Simulation summary

Formula & Space group & System & Method & Remark & Theoretical smallest direct gap [eV] \\
\hline
delafossite AgAlO$_2$ & R-3m, rhombohedral & +1.6% biaxial strain in the (10-10) plane & HSE & doubtful: the k-points may have missed a band edge, or a crossing of bands & 4.241 \\
Al$_6$WO$_{12}$ & R-3, rhombohedral & at 2 GPa & HSE & - & 4.298 \\